DFT results

lead hafnate/bismuth indate heterojunction, (001) orientation, at the in-plane lattice constant of BaSnO₃ / a dielectric-dependent hybrid with spin–orbit coupling / hole barrier from the first layer into the second: 0.065 eV / calculated first layer's gap: 3.327 eV / calculated second layer's gap: 3.381 eV
antimony (0001)/osmium diantimonide (010) Schottky contact / r²SCAN+rVV10 with HSE06 band edges (remark: this method failed a lab check: a barrier's change between two metals on one substrate) / electron barrier: 0.00 eV / hole barrier: 0.88 eV